* tetragonal Au2ZnGa3 (#115): PBEsol+D3(BJ) (remark: doubtful: it includes the strain energy of another functional's geometry) energy relative to the Pn-3m ordering 0.879 meV/atom
* tetragonal Ni2InSn3 (#115): BEEF-vdW (remark: doubtful: it includes the strain energy of another functional's geometry) energy relative to the Pn-3m ordering 2.924 meV/atom